{"compound": "O/GaAs(110) with 2.2 O atoms nm⁻² adsorbed on the originally clean surface", "system": "reaction 1/2 O2(g) → O(surface), periodic surface cell, 1.35 nm² in area", "method": "rev-vdW-DF2//r2SCAN+rVV10", "remark": "r2SCAN+rVV10 missed its lab check on metals; a rebuilt layer, which a real surface needn't reach", "mean energy change of the reaction on going from zero to this coverage [eV]": -2.52, "mean reaction energy between 0.7 nm⁻² and this coverage [eV]": -2.78}
{"compound": "bare (111)-oriented platinum surface", "system": "surface Pt atom (bonded to 9 Pt, and to C of the adsorbate; 0.2 Å above the adsorbate-free surface's top heavy atom) beside the adsorbed product of the step GaMe3 → GaMe2* + Me*, adsorbate coverage of 0.94 per nm²", "method": "PBEsol ΔSCF on r2SCAN+rVV10 geometries", "remark": "its lab check passed, but had no case like this; the program warned about the relaxation's electronic state; the product may have lower forms", "binding energy of the Pt 4f7/2 photoemission line (zero at the Fermi level, calibrated using one measured line) [eV]": 71.40, "binding energy offset of the platinum 4f7/2 photoemission peak from the substrate's own peak [eV]": 0.34}
{"compound": "4H-SiC", "space_group": "P63mc, #186", "system": "H interstitial paired with a C vacancy (H_{i}–V_{C}), k configuration on the C sublattice, M(q = 0) = 1 μ_B, M(q = -1) = 0 μ_B", "method": "HISS", "configuration-coordinate difference ΔQ between the q = 0 and q = -1 equilibrium geometries [amu^½ Å]": 2.21, "maximum atomic displacement between charge states 0 and -1 [Å]": 0.29}
{"compound": "the reactant complex of the gas-phase ligand exchange Cu(dmap)2 + BCl3 → Cu(dmap)Cl + BCl2OCH(CH2N(CH3)2)(CH3)", "system": "doublet; dmap: 1-dimethylamino-2-propoxide", "method": "PW6B95-D3(BJ)//ωB97X-D3(BJ)", "remark": "not checked against measurements", "enthalpy change from the free reactants at 298 K [kJ mol⁻¹]": -174.5}
{"compound": "incoming N atom adsorbed on Rh(211) with 9.4 NH per nm² already on the surface", "system": "slab area 1.07 × 10⁻¹⁴ cm² per cell", "method": "optB88-vdW//rev-vdW-DF2", "remark": "the same calculation in rev-vdW-DF2 missed its lab check on clean surfaces; the layer rearranges into a higher form than its reference, and a lower one may exist", "E_f (vs. NH3(g), H2(g)) [eV]": 1.68, "E_ads − E_ads(clean surface), positive if weaker [eV]": 1.49}
{"compound": "a single Ti adatom on bare monoclinic HfO2(-111)", "system": "unreacted with the surface", "method": "HSE06+D3(BJ)//r2SCAN+rVV10", "remark": "the same calculation in r2SCAN+rVV10 missed its lab check; rests on an intact structure that is metastable against reacting with the surface", "single-atom adsorption strength relative to the gas-phase atom (higher = more strongly bound) [eV]": 2.65}
{"compound": "molybdenum carbide (Mo2C)", "space_group": "Pbcn, #60", "system": "Mg interstitial (Mg_{i})", "method": "PBEsol on r2SCAN geometries", "remark": "not checked against measurements", "dissolution energy of Mg, referenced to bulk Mg [eV]": 5.70}
{"compound": "N interstitial near the SiO2/Si3N4 interface", "system": "in a-SiO2, 1.1 Å from interface 2, nearest neighbours 1 N + 1 Si (q = +1) and 3 Si (q = -3)", "method": "HISS", "remark": "one site in one model; a metastable level in HSE06; includes a wider rearrangement of the stack; the defect moves or rebonds away from this site; not converged with the cell's size; an unsure charge correction; the same calculation in HSE06 missed its lab check", "thermodynamic transition level ε(-2/-3) relative to the valence band maximum of amorphous Si3N4 [eV]": 2.56}
{"compound": "chd adsorbed on Ru(0001) precovered with 2.9 CH2CHCH2 per nm²", "system": "1.02 nm² cell, chd: 1,3-cyclohexadiene", "method": "optB88-vdW//rev-vdW-DF2", "remark": "the same calculation in rev-vdW-DF2 missed its lab check on clean surfaces", "adsorption energy ΔE_ads (exothermic negative) [eV]": -1.57, "E_ads − E_ads(clean surface), positive if weaker [eV]": 0.72}
{"compound": "hydrolytic Si–Cl bond cleavage by aqueous acid (H3O⁺) in the Si(SiH3)3–Cl cluster model of halogen-etched Si", "system": "plus 4 explicit H2O, etchant conc. 1 M, proceeding associatively", "method": "ωB97M-V/SMD//B3LYP-D4", "remark": "this method missed its lab check; the change with temperature is unreliable; probably too high, as the hydronium must stay beside the bond", "Gibbs free energy barrier at 80 °C (largest rise from the reactants or any preceding minimum) [kJ mol⁻¹]": 62.5, "base-10 logarithm of the per-bond Eyring rate in s⁻¹ at 80 °C and an etchant concentration of 1 mol L⁻¹": 3.6, "Gibbs free energy barrier at 160 °C (largest rise from the reactants or any preceding minimum) [kJ mol⁻¹]": 79.3, "base-10 logarithm of the per-bond Eyring rate in s⁻¹ at 160 °C and an etchant concentration of 1 mol L⁻¹": 3.4}
{"compound": "added hydrogen atom in amorphous Cu60Zr40", "system": "not ZPE-corrected, mean across cells", "method": "r2SCAN meta-GGA", "remark": "this method missed its lab check on diffusion barriers; a learned potential made the glass", "solution energy E_sol at the lowest-energy site (per atom, referenced to H2 gas) [eV]": -0.91}
{"compound": "Al", "space_group": "Fm-3m", "system": "adsorbed atomic F on the (111) surface, unreconstructed, with the B step (close-packed, with a triangular microfacet), on the vicinal (332) surface with terraces 13.1 Å wide, one F per 8.5 Å of step, with F at the step, bonded to 1 Al of the step's edge", "method": "r2SCAN+rVV10 on rescaled PBEsol geometries", "remark": "not checked against measurements", "energy relative to the most stable terrace site [eV]": -0.41}
{"compound": "bare InAs(110)", "system": "etch step (*As)2(*AsH)InF → the surface without it + InF(g) (InF leaving; once the site has reacted with 1 HF), 1.57 nm² cell", "method": "HSE06-D3(BJ)//r2SCAN+rVV10", "remark": "not checked against measurements", "ΔE_rxn (to separated products) [eV]": 2.70, "energy to desorb the gaseous product [eV]": 1.10}
{"compound": "α-GaN", "system": "Ga vacancy paired with Cd on the Ga site (V_{Ga}–Cd_{Ga}), total magnetic moment 2 μB for q = -2 and 1 μB for q = -3", "method": "HSE06 hybrid DFT", "remark": "the pair isn't bound at some charges; the carrier changes its orbital on the way; from an extrapolated curve; such barriers missed their lab check, and real ones can be far lower", "classical electron-capture energy barrier from the crossing of the configuration-coordinate curves, initial charge -2 [eV]": 0.08}
{"compound": "intermediate in the aqueous cleavage of the Si-O bond of SiH3-OH by acid hydrolysis with H3O⁺", "system": "3 further explicit waters, etchant at 1 mol/L, associative path; at this point: adduct", "method": "B3LYP-D4/C-PCM", "d(Si–O) for the bond to the leaving group [Å]": 2.222}
{"compound": "F⁻-induced scission of the Ge–O bond of GeF3-OSi(OH)3 (a model cluster for Ge silicate) in water", "system": "plus 3 explicit H2O, etchant conc. 1 M, proceeding associatively", "method": "PBE0-D3(BJ)/SMD//B3LYP-D4", "remark": "this method missed its lab check", "ΔG(isolated reactants → Ge–O cleavage TS4) at 25 °C [kJ mol⁻¹]": -46.6, "ΔGPC relative to isolated reactants (T = 25 °C) [kJ mol⁻¹]": -74.6}
{"compound": "Ni_i in amorphous Al2SiO5", "system": "ensemble mean over amorphous models, lowest-energy site in each", "method": "PBEsol on r2SCAN geometries", "remark": "not checked against measurements; a learned potential made the glass; inside a band", "(+2/+3) charge transition level above the VBM [eV]": -0.76}
{"compound": "hafnium carbide (HfC)", "space_group": "Fm-3m, #225", "system": "Ag diffusion via vacancies, substituting for Hf, as a complex with a vacant Hf site", "method": "r2SCAN meta-GGA", "Bader charge on Ag at the saddle point [e]": 0.12, "Ag magnetic moment at the saddle point [μ_B]": 0, "relaxation volume at the saddle point [Å³]": 9.5, "minimum Ag-C distance at the transition state [Å]": 2.06}
{"compound": "structurally distorted (100)-oriented cubic TaN with a bare surface", "system": "surface Ta atom (bonded to 5 N, and to N of the adsorbate; 0.6 Å below the adsorbate-free surface's top heavy atom; one of 2 alike) beside intact adsorbed N2H4, adsorbate coverage of 0.65 per nm²", "method": "r2SCAN+rVV10", "remark": "the thin slab distorts; the surface is metastable, as it has a lower form", "smallest bonded Ta–N distance [Å]": 2.20, "d_max(Ta–N) [Å]": 2.35, "Ta(surface)-N(adsorbate) bond distance [Å]": 2.36}
{"compound": "Bi", "space_group": "R-3m", "system": "cleavage on the (10-11) plane, A7 structure, cut between atomic planes 2.01 Å apart", "method": "r2SCAN meta-GGA", "remark": "not checked against measurements; may depend on the slab's thickness", "Griffith work of fracture after relaxation in a 1×1 in-plane cell (both fracture surfaces together) [J/m²]": 0.910}
{"compound": "Si diffusion into the Al-terminated γ-TiAl(110) surface", "system": "indices of the four-atom cell, 1.5 Si atoms/nm², from its most stable site on the surface to that up to 2.15 Å deep", "method": "BEEF-vdW + harmonic transition-state theory on rescaled rev-vdW-DF2 geometries and vibrations", "remark": "not checked against measurements; metastable, as a structure with a displaced host atom lies lower; a whole plane shifted sideways, so it may depend on the slab's size; a lower route may have been missed; rough, as the saddle is mainly a motion of other atoms; the saddle leads to a state with a displaced host atom", "log₁₀[k(200 °C)/s⁻¹]": -9.0, "log₁₀[k(300 °C)/s⁻¹]": -5.4, "log₁₀[k(400 °C)/s⁻¹]": -2.8}
{"compound": "amorphous In-Ga oxide (In:Ga = 3:1)", "system": "O atom (bonded to 2 In and 1 Ga; to 3 In and 1 Ga without the defect; 2.84 Å from the defect) at an O vacancy with one H 3.7 Å away (charge -1; as H on metal; the missing O was bonded to 2 In and 1 Ga; the metals nearest to the vacant site are In at 2.0 Å, In at 2.0 Å, In at 3.4 Å, In at 3.4 Å and In at 3.5 Å)", "method": "LAK on r2SCAN geometries", "remark": "such values missed their lab check; a learned potential made the glass; metals trap two of the electrons, and in HSE06 such forms are almost never as stable as charge +1", "electric quadrupole coupling constant C_Q of the O-17 nucleus [MHz]": 4.31}
{"compound": "bare Ti(0001)", "system": "C atom (in C2H5S; bonded to 3 H and C) of reacted EtSH (split into C2H5S (on Ti) and H (on Ti)), coverage 0.84 per nm²", "method": "PBEsol ΔSCF on r2SCAN+rVV10 geometries", "remark": "not checked against measurements; other products may be lower", "core-level C 1s binding-energy shift (relative to C bonded to 3 H and C in gaseous EtSH, after adding the adsorbate-free surface's work function) [eV]": -1.17}
{"compound": "Os2Al3 intermetallic", "space_group": "I4/mmm, #139", "system": "freestanding 0.44 nm (110) film, 2-atomic-layer-thick film", "method": "PBEsol on rescaled r2SCAN geometries", "DOS at EF [states/(eV atom)]": 0.862}